Simulation summary

Within r2SCAN + SOC, V2Co9Ga (P4/mmm) is found to have a MAE per unit volume of -0.54 MJ/m³ and a magnetocrystalline anisotropy energy of -0.041 meV per magnetic atom. Within r2SCAN + SOC, Cr2CoB2 (Immm) is found to have a MAE per unit volume of 0.33 MJ/m³ and a magnetocrystalline anisotropy energy of 0.045 meV per magnetic atom. Within r2SCAN + SOC, K7SrGd2B15O30 (R32) is found to have a MAE per unit volume of -0.020 MJ/m³ and a magnetocrystalline anisotropy energy of -0.048 meV per magnetic atom. Within r2SCAN + SOC, FeCu2 (I4/mmm) is found to have a MAE per unit volume of 1.02 MJ/m³, a magnetocrystalline anisotropy energy of 0.22 meV per magnetic atom, an anisotropy field of 2.7 T, a dimensionless magnetic hardness (κ) of 1.20 and an upper limit of the energy product of 177 kJ/m³. Within r2SCAN + SOC, CrZn8 (I4/mmm) is found to have a MAE per unit volume of -0.019 MJ/m³ and a magnetocrystalline anisotropy energy of -0.015 meV per magnetic atom. SrNi2Cu (R-3m) was studied in r2SCAN + SOC, where its MAE per unit volume equals 0.0005 MJ/m³ and its magnetocrystalline anisotropy energy equals 0.0001 meV per magnetic atom. YCo2Ga3 (Cmcm) was studied in r2SCAN + SOC, where its MAE per unit volume equals 0.012 MJ/m³ and its magnetocrystalline anisotropy energy equals 0.0036 meV per magnetic atom. Within r2SCAN + SOC, TaVO4 (C2/m) is found to have a MAE per unit volume of 0.080 MJ/m³ and a magnetocrystalline anisotropy energy of 0.038 meV per magnetic atom.